Calculated properties

Task: estimate the HSE06 result for O vacancy in the vicinity of the a-Al2O3/a-ZrO2 interface (a-ZrO2 side, 0.6 Å from interface 1, site with 3 Zr nearest neighbors) (remark: one site in one model; shallow levels aren't counted; a lower structure may be missing).
Answer: stable charge state at the a-ZrO2 VBM 2 e and stable charge state at the CBM of amorphous ZrO2 0.00 e